Simulation summary

gallium arsenide, H$_{As}$ center by DFT (r2SCAN) → H–Ga nearest-neighbour bond length for charge +2 1.58 Å, H displacement from the ideal lattice site, charge state +2 0.79 Å, H–Ga nearest-neighbour bond length for charge 0 1.58 Å, H displacement from the ideal lattice site, charge state 0 0.93 Å, H–Ga nearest-neighbour bond length for charge -2 1.61 Å, H displacement from the ideal lattice site, charge state -2 1.15 Å